At the transition-state theory on optB88-vdW//r2SCAN+rVV10 (no better than guessing on published processes) level, the initial uptake of HfCl4 after the inhibitor 1,2,4-triazole (100 Pa; a layer with a one-molecule gap in each cell wherever it stays) on bare Cu(111) as against amorphous SiO₂ with 4.1 × 10¹⁴ OH/cm² (precursor pressure at the surface 10 Pa) (remark: r2SCAN+rVV10 missed its lab check on sticking probabilities; first steps on ideal surfaces, not a film's selectivity; one patch of a glass that a learned potential made; the slab has a lower form; this approach missed its lab check on selectivity; uptake on Cu(111) may be too high) shows a log10 of the uptake rate ratio of Cu(111) to SiO₂ at 150 °C of 0.0.